Calculated properties

Crystal & Space group & Case & Theory & Remark & Result \\
\hline
Zn substituting for Ti at the (113) twin boundary in C54 TiSi2 & - & one solute atom per 0.72 nm², with a the shortest axis and c the longest & PBEsol & not checked against measurements; the fracture surfaces are metastable & solute-induced change in the work of separation per solute atom in the Rice-Wang model, lowest-energy site on either fracture surface (negative = embrittling) -1.04 eV \\
CH$_2$OH* fragmentation step giving CH$_2$* + OH* on an Ir(100) slab & - & - & harmonic transition-state theory on rev-vdW-DF2 & this method missed its lab check on barriers & log10(k$_f$/s⁻¹) at 200 °C 6.6; log10(k$_f$/s⁻¹) at 300 °C 7.7; log10(k$_f$/s⁻¹) at 400 °C 8.5; log10 of the reverse rate coefficient in s⁻¹ per surface site at 300 °C, for unit coverages of the reacting species 2.0 \\
theta-alumina & - & substitutional F impurity at the O site neighboring a substitutional F impurity at the O site (F$_{\mathrm{O}}$–F$_{\mathrm{O}}$), charge -1, spin 1/2, on the O site with 3 Al at a mean 1.83 Å and the O site with 3 Al at a mean 1.79 Å, about C1 symmetry, nucleus: Al with 2 O at 1.83 to 1.87 Å, 1 F at 1.98 Å and 1 Al at 2.46 Å, with the most spin & HSE06 & the isotropic part lacks core polarization & isotropic ²⁷Al HFCC 30.8 MHz; ²⁷Al anisotropic hyperfine constant b (A∥ = a + 2b) 32.6 MHz \\
HCHO(a) → CH$_2$(a) + O(a) on the Mo(110) surface with a preadsorbed fluorine density of 10.7 atoms/nm² & - & 1.12 nm² of surface per periodic cell & optB88-vdW//rev-vdW-DF2 & not checked against measurements; the layer rearranges into a higher form than its reference, and a lower one may exist; the layer has a lower arrangement that the search missed & ΔE of reaction with adsorbates at infinite separation -1.40 eV \\
the reaction Ni(CO)3* → Ni(CO)2* + CO* on Al-terminated Ni2Al3(10-11) & - & - & harmonic transition-state theory on optB88-vdW//rev-vdW-DF2 & the same calculation in rev-vdW-DF2 missed its lab check on barriers & log10 of the reverse rate coefficient in s⁻¹ per surface site at 300 °C, for unit coverages of the reacting species 4.0 \\
amorphous In-Ga-O with In:Ga = 3:1 & - & O atom (bonded to 2 In and 1 Ga; to 3 In and 1 Ga without the defect; 2.79 Å from the defect) at an O vacancy holding two H (charge 0; as two H on metals; the missing O was bonded to 2 In and 2 Ga; nearest metals Ga at 1.8 Å, In at 2.3 Å, Ga at 2.5 Å, In at 2.6 Å and Ga at 3.5 Å) & HSE06 on r2SCAN geometries & such values missed their lab check; a learned potential made the glass & NQCC C_Q for ¹⁷O 5.22 MHz \\
BN & F-43m & C on B's site next to interstitial H, charge -1, spin 1/2, about Cs symmetry, nucleus: B with 4 N at 1.54 to 1.57 Å, 2.43 Å from the atom with the most spin, mean of 2 alike & DD-PBE0 on HSE06 geometries & this charge is never the stable one & a$_{iso}$(¹¹B) 17.0 MHz; axial part b of the boron-11 hyperfine tensor (where A∥ = a + 2b) 1.94 MHz; ¹¹B nuclear quadrupole coupling eQV_zz/h -0.14 MHz; net unpaired spin inside the atomic Voronoi polyhedron 0.021 electrons \\
fluorinated monoclinic HfO2(001), with 7.6 bridging F per nm² & - & Zr atom (bonded to 4 Cl, and to O and F of the surface) of intact adsorbed ZrCl4, coverage 0.95 per nm² & r2SCAN on r2SCAN+rVV10 geometries & one of several forms of this termination; the surface is metastable, as it has a lower form & Bader charge on Zr in the ground state 2.46 e; Q$_{Bader}$ of Zr (final state, incl. core-hole charge) 2.41 e; increase in the adsorbate's Bader electron population with the core hole (an overestimate of the charge transfer) 0.28 \\
GaN (space group P63mc) doped with 2.7×10²¹ cm⁻³ In (6.25% of the Ga sublattice) & - & periodically doped with neutral impurities, r2SCAN cell parameters from before doping, excluding SOC & r²SCAN & not checked against measurements & shift of the lowest VBM sublevel (doped − undoped) -0.412 eV; spectral weight carried by the lowest component of the split valence band maximum 7 %; shift caused by doping in the second lowest of the levels split from the top of the valence band 0.071 eV; weight of the second-lowest split VBM level in the spectral function 90 % \\
interstitial O in amorphous In-Ga-Zn oxide (In:Ga:Zn = 2:1:3) & - & at a site where it rests at charge 0 as a peroxide ion, with O bonded to Zn at 1.95 Å, Zn at 2.13 Å, In at 2.24 Å, and O bonded to Zn at 2.02 Å, Ga at 2.16 Å, Zn at 2.47 Å & HISS & a learned potential made the glass; not checked against measurements, and a related check on crystals missed; one site in one model & E$_{CBM}$ - E(0/2−) 1.23 eV; E(0/2−) - E$_{VBM}$ 1.89 eV \\
HfZrO$_4$ (HZO) & Pc, No. 7 & substitutional W impurity at the Hf site neighboring a substitutional F impurity at the O site (W$_{\mathrm{Hf}}$–F$_{\mathrm{O}}$), polar orthorhombic phase, Hf and Zr in alternate (001) planes, charge 0, spin 3/2, on the O site with 2 Hf and 1 Zr at a mean 2.11 Å, about C1 symmetry, nucleus: Zr with 7 O at 2.04 to 2.29 Å, 3.42 Å from the atom with the most spin & DD-PBE0 on HSE06 geometries & hardly checked against measurements for such a metal; the isotropic part lacks core polarization & b(⁹¹Zr) (axial hf coupling, A∥ = a + 2b) -0.32 MHz \\
C substituting for Si at the coincidence interface of C54 TiSi$_2$(001) with Ta-terminated WC-type TaN(0001) & - & substituting on the most compressed Si site, one solute atom per 1.38 nm², matched at 7:19 surface cells, rotated by 4.2°, TaN strained by -1.2% and -1.8%, with a the shortest axis and c the longest & r²SCAN & not checked against measurements; an idealized interface, with no sites tried inside the TaN; the host has moments that may be an artifact & segregation energy from its most stable form, off the lattice sites beside an empty Si site, in bulk TiSi2 (negative if bound) -0.42 eV \\
wurtzite gallium nitride & - & substitutional Si impurity at the Ga site neighboring a substitutional Li impurity at the Ga site (Si$_{\mathrm{Ga}}$–Li$_{\mathrm{Ga}}$), charge 0, spin 1/2, about Cs symmetry, nucleus: Ga with 4 N at 1.93 to 1.96 Å, 1.94 Å from the atom with the most spin, mean of 2 alike & PBEsol on HSE06 geometries & - & ⁶⁹Ga quadrupole coupling constant 13.4 MHz; net unpaired spin inside the atomic Voronoi polyhedron -0.003 electrons \\
polar Pca2₁ phase of Hf$_{0.5}$Zr$_{0.5}$O$_2$ with 12.5 cat.% Ga and compensating vacancies on 3.12% of O sites & - & in-plane lattice fixed to the polar phase's (111) plane at 0% biaxial strain, most stable orientation of this phase, one Hf$_{14}$Zr$_{14}$Ga$_4$O$_{62}$ special quasirandom structure & r2SCAN+rVV10 & - & average volume per cation 33.36 Å^3; average in-plane stress (positive = tensile, negative = compressive) 0.3 GPa \\
amorphous In-Zn-O with In:Zn = 1:5 & - & O atom (bonded to 1 In and 3 Zn; 3.19 Å from the defect) at an O vacancy (charge 0; the missing O was bonded to 2 In and 2 Zn; nearest metals Zn at 1.7 Å, In at 1.9 Å, In at 2.3 Å, Zn at 2.3 Å and Zn at 2.9 Å) & HSE06 on r2SCAN geometries & such values missed their lab check; a learned potential made the glass; it may ionize in a larger cell & NQCC C_Q for ¹⁷O -2.31 MHz \\
molybdenite (molybdenum disulfide) & P6$_3$/mmc, No. 194 & substitutional Nb impurity at the Mo site neighboring a substitutional N impurity at the S site (Nb$_{\mathrm{Mo}}$–N$_{\mathrm{S}}$), 2H polytype, at the measured lattice, charge 0, atom: Nb with 1 N at 2.02 Å and 5 S at 2.46 to 2.49 Å, part of the defect & r²SCAN & - & ground-state Bader charge of Nb 1.76 e \\
rupture of the Si–Cl bond of the post-halogen-etch silicon model cluster Si(SiH$_3$)$_3$–Cl by HF(aq) & - & microsolvated with 1 extra H2O, 1 mol·L⁻¹ etchant, associative (via adduct) & PBE0-D3(BJ)/SMD//B3LYP-D4 & this method missed its lab check & Gibbs free energy of the reactant complex relative to the separated reactants at 25 °C 33.1 kJ mol⁻¹; free energy ΔG of the reaction intermediate referenced to infinitely separated reactants (adduct, 25 °C) 52.4 kJ mol⁻¹; Gibbs energy ΔG of the post-reactive complex relative to the reactants at infinite separation (25 °C) 33.0 kJ mol⁻¹ \\
gaseous CH2(SiMe3)2 & - & name: bis(trimethylsilyl)methane & G0W0@ωB97X-D3(BJ)//ωB97X-D3(BJ) & not checked against measurements & binding energy of occupied level 13, counted from the highest, with levels of like energy grouped 21.4 eV; binding energy of occupied level 14, counted from the highest, with levels of like energy grouped 21.9 eV; binding energy of occupied level 15, counted from the highest, with levels of like energy grouped 23.0 eV \\
amorphous In-Ga-Zn oxide (In:Ga:Zn = 1:1:2) & - & O atom (bonded to 2 In and 2 Zn; 2.84 Å from the defect) at interstitial H (charge -1; as H on metal; nearest metals Ga at 1.7 Å, Zn at 2.2 Å, In at 2.2 Å, Zn at 2.8 Å and In at 3.1 Å) & HSE06 on r2SCAN geometries & such values missed their lab check; a learned potential made the glass; usually not the lowest form at this charge; the sign means little, as η is near 1 & NQCC C_Q for ¹⁷O 0.95 MHz \\
amorphous In-Ga-Zn-O (In:Ga:Zn = 3:2:1) & - & Zn atom (neighbours O at 1.87, 1.91 and 2.03 Å; nearest metal Zn at 3.13 Å; 2.4 Å from the defect) at interstitial H (charge +1; as a hydroxyl; nearest metals Zn at 2.4 Å, In at 2.6 Å, Zn at 2.8 Å, Ga at 3.2 Å and Ga at 3.4 Å) & r²SCAN & not checked against measurements; a learned potential made the glass; without the cell's charged background, about 0.2 eV higher per unit of positive charge; with the core hole its sign may differ & Zn 1s binding energy shift in the initial-state approximation, relative to the Zn mean in the pristine film 0.72 eV; initial-state Zn 1s core-level shift (CLS) from the same atom's binding energy in the pristine structure 0.51 eV \\
alpha-cristobalite SiO$_2$ (101) surface carrying 4.9 × 10¹⁴ single silanols/cm² & - & band of the bend of OH bonded to Si (mixed with the C-C stretch of CH3 bonded to C; rock of CH3 bonded to C; 2 modes per cell) at the reacting site after the step O-SiMe3* + AlMe2(OiPr) → O-AlMe(OiPr)* + SiMe4 (earlier: SiMe3(NMe2) binds at O-H and loses NMe2 as HNMe2), cell covering 1.6 square nanometres & PBEsol & not checked against measurements; the product may have lower forms; rough, from few k-points & in-plane infrared intensity I$_x$ + I$_y$ per cell 35 km/mol \\
hydroxyl-covered hexagonal La$_2$O$_3$(0001) bearing 10.0 OH groups per square nanometer & - & O atom (bonded to H and C, and to La of the surface; donating an H bond to O) of intact adsorbed acetylacetone (enol), coverage = 0.83/nm2 & r2SCAN+rVV10 & one of several forms of this termination; the surface is metastable, as it has a lower form; at best metastable, as a reacted form is lower; a bond of the surface opens & interatomic distance between bonded O and H atoms 1.00 angstrom; interatomic distance between bonded O and C atoms 1.45 angstrom; oxygen–lanthanum bond distance to the surface 2.67 angstrom; hydrogen-bond distance from the donated H to the O acceptor 1.65 angstrom; height above the topmost non-hydrogen atom of the adsorbate-free surface 0.7 angstrom \\
β-Si$_3$N$_4$(0001) surface terminated with 6.0 NH$_2$ and 6.0 NH per nm² & - & band of the bend of NH bonded to two Si (the higher in wavenumber of 2 such; one mode per cell) at the reacting site before the step N-H* + N-Hf(NH2)3* → (N)2Hf(NH2)2* + NH3 (earlier: HfCl4 binds at N-H and loses Cl as HCl, then NH3 replaces the grafted group's Cl with NH2, releasing HCl (three times)), cell covering 1.5 square nanometres & PBEsol & not checked against measurements; rough, from few k-points & in-plane infrared intensity I$_x$ + I$_y$ per cell 410 km/mol \\
amorphous Hf2Si2O5N2 & - & reaction Si-N + HCl → Si-Cl + H-N of one molecule with one Si-N bond, at one 1.75 Å bond picked for a low transition state, with the attacked Si bonded to 2 O and 2 N, and the leaving N to 3 Si at angles of 110° and 120° to the bond & transition-state theory on r2SCAN+rVV10 & not checked against measurements; a learned potential made the glass; other bonds change too; may be several orders of magnitude too high; the search is unsure in glasses with a metal; includes the molecule's move from another atom, where it may react more easily; the attacked bond doesn't fully break; a higher saddle may lie on the way; no tunnelling or back reaction & intrinsic rate constant at 25 °C with the molecule in place at the bond (log10 of the value in s⁻¹) 5.3 \\